Calculated properties

| Crystal | Symmetry | System | experimental value | Theory | Remark | Result |
|---|---|---|---|---|---|---|
| lanthanum gold zinc silicide (La2AuZnSi2) | No. 187 | - | - | optB88-vdW | - | mean density of states in a window of roughly ±0.4 eV centred on EF 0.685 states/eV per atom |
| Ti-Hf-Al compound Ti6HfAl | No. 164 | 2:2 superlattice | - | PET-OMAD-S (machine-learned potential) | - | volume per atom 17.0 Å3/atom |
| Ba2PtCuSb2 | P-6m2 | - | - | MGGAC | - | mean density of states in a window of roughly ±0.4 eV centred on EF 0.323 states/eV per atom |
| tiemannite (HgSe) | - | - | bulk modulus 51.7 GPa (zincblende) | PBEsol | - | B0 51 GPa |
| Mo-W-Ir-Co compound MoWIr2Co4 | No. 38 | 1:1 superlattice | - | r2SCAN | - | mean density of states in a window of roughly ±0.4 eV centred on EF 0.616 states/eV per atom; spin polarisation of the electronic states near the Fermi level 0.86 %; largest on-site spin moment 1.265 Bohr magnetons |
| Ag2AlInSe4 | Pm | 1 + 1 superlattice | - | WC | - | mean density of states in a window of roughly ±0.4 eV centred on EF 0.075 states/eV per atom |
| cesium scandium oxide (CsScO2) | No. 166 | - | - | PBEsol | - | electron effective mass m* 0.42 m0 |
| Co-Ag-Cu compound CoAgCu4 | No. 38 | 1:1 superlattice | - | PBEsol+DMFT | - | highest long-lived on-site d-electron moment in the paramagnetic (PM) phase 1.125 Bohr magnetons; max. instantaneous d moment 1.645 Bohr magnetons; quasiparticle mass enhancement 1/Z 2.844 |
| strontium magnesium zinc nitride (Sr2MgZnN) | No. 123 | - | - | r2SCAN | - | ρ 3.853 g/cm3; mean nearest-neighbor separation 2.588 Å; a-axis lattice constant 5.364 Å; c-axis lattice parameter 4.178 Å; Sr–neighbour distance averaged over the 2 closest atoms 2.682 Å |
| Au2NiGa | I4/mmm | - | - | optB88-vdW | - | mean density of states in a window of roughly ±0.4 eV centred on EF 0.521 states/eV per atom |
| Al4Mg4SiZn | No. 51 | 2:2 superlattice | - | PBEsol | - | mean density of states in a window of roughly ±0.4 eV centred on EF 0.383 states/eV per atom |
| BaMgSi2SrZn | No. 25 | 1:1 superlattice | - | HSE06 | doubtful: it includes the strain energy of another functional's geometry | ΔEf -0.40 eV per atom |